Calculated properties

KAgTe [P63/mmc] by HSEsol → calculated minimum direct band gap 1.29 eV, D_calc 4.89 g/cm³, formation energy with respect to competing phases -52 meV per atom
tantalum borate [I41/amd] by r²SCAN, harmonic → min ω_opt(Γ) (r2SCAN, < 0 if imaginary) 162 cm-1, frequency of the top phonon branch at Γ at the r2SCAN level, ignoring LO-TO splitting 1004 cm-1, min. cell-doubling phonon freq. (r2SCAN, imaginary as negative) 100 cm-1, phonon ω_min (r2SCAN, negative if imaginary, else 0) 0 cm-1, maximum phonon frequency (r2SCAN) 1165 cm-1, ⟨ωph⟩ (r2SCAN) 545 cm-1
Ni2MnGe [Pmma] by DFT (r2SCAN) → maximum magnetic moment on an individual atom 3.65 μ_B, magnetisation μ0M 1.13 T, magnitude of the spin polarization at the Fermi level 10 %, magnetic energy difference ΔE = E_other − EFM (lowest-energy other order) 78 meV per magnetic atom
Na2NiCl6 [Fm-3m] by r²SCAN+rVV10 → D_calc 2.68 g/cm³, formation energy with respect to competing phases 99 meV per atom, atomisation energy per atom 2.95 eV per atom